low-density amorphous InGaZnO4 (5.53 g/cm³), O atom (neighbours Ga at 1.80 Å (which has 4 O), Zn at 1.87 Å (4 O), Zn at 1.97 Å (4 O)), pristine structure from quench run 1, 1 eV line broadening, absolute energy scale set by the measured peak of ZnO | r2SCAN with a full core hole (remark: not checked against measurements; a learned potential made the glass) | peak cross-section of the O K-edge absorption (1st of 2 peaks): 1.18 Mb | peak cross-section of the O K-edge absorption (2nd of 2 peaks): 0.48 Mb
amorphous ternary oxide containing indium and gallium in a mole ratio of 3 to 1, O atom (neighbours Ga at 1.85 Å (which has 4 O), In at 2.11 Å (6 O), In at 2.20 Å (6 O)), pristine structure from quench run 3, 1 eV line broadening, absolute energy scale set by the measured peak of ZnO | r2SCAN with half a core hole (remark: not checked against measurements; a learned potential made the glass) | peak cross-section of the O K-edge absorption (1st of 2 peaks): 1.10 Mb | peak cross-section of the O K-edge absorption (2nd of 2 peaks): 0.89 Mb
amorphous In-Ga-Zn oxide (In:Ga:Zn = 1:3:6), O atom (neighbours Ga at 1.85 Å (which has 4 O), Ga at 1.96 Å (4 O), Zn at 2.05 Å (4 O), Zn at 2.13 Å (5 O)), defect-free, quenched sample 1, 1 eV broadening, energy scale calibrated to ZnO's measured peak | LAK with a full core hole on r2SCAN geometries (remark: not checked against measurements; a learned potential made the glass) | peak cross-section of the O K-edge absorption (the only peak): 1.29 Mb
amorphous ternary oxide containing indium and gallium in a mole ratio of 1 to 1, O atom (neighbours Ga at 1.87 Å (which has 4 O), Ga at 1.94 Å (5 O), In at 2.23 Å (7 O), In at 2.29 Å (6 O)), pristine structure from quench run 4, 1 eV line broadening, absolute energy scale set by the measured peak of ZnO | LAK with a full core hole on r2SCAN geometries (remark: not checked against measurements; a learned potential made the glass) | peak cross-section of the O K-edge absorption (1st of 3 peaks): 1.33 Mb | peak cross-section of the O K-edge absorption (2nd of 3 peaks): 0.80 Mb | peak cross-section of the O K-edge absorption (3rd of 3 peaks): 0.43 Mb